Computed values

Compound	Symmetry	Method	Remark	Result
tetragonal CaMg₁₂	I4/mmm, No. 139	DFT-r2SCAN	metallic, and in good metals electrons carry most of the heat	ratio of bulk to shear moduli (K/G) 1.49; longitudinal elastic wave velocity (vl) 6.31 km s⁻¹; shear wave velocity 3.76 km s⁻¹; average sound velocity 4.16 km s⁻¹; ΘD 428 K; minimum lattice thermal conductivity 0.92 W/(m K)
BaMnMo2O8	R-3	DFT-HSE06	-	calculated bandgap 3.88 eV
orthorhombic Pt₃Ga₂Bi	Cmcm, No. 63	DFT-r2SCAN	-	electric field gradient Vzz at Ga 2.65 ×10²¹ V/m²; ηQ(Ga) 0.78; Ga NQCC (absolute value) 11.0 MHz; highest Ga NQR frequency 6.02 MHz; electric field gradient Vzz at Bi -11.1 ×10²¹ V/m²; ηQ(Bi) 0.74
Co(VO)2(PO4)2·4H2O	P-1	r2SCAN+U shifted to the HSE06 gap	-	n(589 nm) at 44° from the a axis 1.66; refractive index at 589 nm in a direction 44° from the b axis 1.66; refractive index at 589 nm normal to the ab plane 1.85